compound & space group & method & result \\
\hline
YRh$_2$IrGa$_4$ & R-3m & r2SCAN meta-GGA & resistivity × MFP, worst axis 50.8 ×10⁻¹⁶ Ω m² \\
FeRhPd$_2$ & P4mm & r2SCAN meta-GGA & resistivity × MFP, worst axis 18.1 ×10⁻¹⁶ Ω m²; transport spin polarisation 17 % \\
EuGa$_4$ & I4/mmm & r2SCAN meta-GGA & resistivity × MFP, worst axis 35.3 ×10⁻¹⁶ Ω m²; transport spin polarisation -14 % \\
Sc$_2$NiAs & Amm2 & r2SCAN meta-GGA & resistivity × MFP, worst axis 38.2 ×10⁻¹⁶ Ω m² \\
Y$_3$Ir$_2$In & P4/mmm & r2SCAN meta-GGA & resistivity × MFP, worst axis 17.4 ×10⁻¹⁶ Ω m² \\
MgPd$_5$Au$_2$ & Pbam & r2SCAN meta-GGA & resistivity × MFP, worst axis 15.5 ×10⁻¹⁶ Ω m² \\
Sr$_2$RhCuAl$_4$ & Amm2 & r2SCAN meta-GGA & resistivity × MFP, worst axis 23.6 ×10⁻¹⁶ Ω m² \\
Y$_6$AsS$_5$ & C2/m & r2SCAN meta-GGA & resistivity × MFP, worst axis 13.8 ×10⁻¹⁶ Ω m² \\
Hf$_4$CuP & P4/mcc & r2SCAN meta-GGA & resistivity × MFP, worst axis 19.5 ×10⁻¹⁶ Ω m² \\
SrAuSi3 & I4mm & r2SCAN meta-GGA & resistivity × MFP, worst axis 52.6 ×10⁻¹⁶ Ω m² \\
Y$_4$InGe$_3$ & Pmm2 & r2SCAN meta-GGA & resistivity × MFP, worst axis 65.1 ×10⁻¹⁶ Ω m² \\
Ba$_3$Pd$_2$Ag$_7$ & R-3m & r2SCAN meta-GGA & resistivity × MFP, worst axis 21.9 ×10⁻¹⁶ Ω m² \\
ScCu$_5$Ga$_7$ & Imm2 & r2SCAN meta-GGA & resistivity × MFP, worst axis 18.1 ×10⁻¹⁶ Ω m² \\
Y$_2$Ni$_3$PdSi$_4$ & P-4m2 & r2SCAN meta-GGA & resistivity × MFP, worst axis 17.4 ×10⁻¹⁶ Ω m² \\
Ca$_3$Cu$_2$In$_3$ & C2/m & r2SCAN meta-GGA & resistivity × MFP, worst axis 22.7 ×10⁻¹⁶ Ω m² \\
Hf$_4$CN & Imma & r2SCAN meta-GGA & resistivity × MFP, worst axis 18.0 ×10⁻¹⁶ Ω m² \\